Simulation summary

When Hf-site P in monoclinic HfO2 (charge +1, P relaxed off the site) is calculated with HSE06, the on-site force constant of P along the softest direction is 45.2 eV/Å², the intermediate principal on-site spring constant k_mid of phosphorus is 59.2 eV/Å² and the on-site IFC of P (stiffest axis) is 69.4 eV/Å².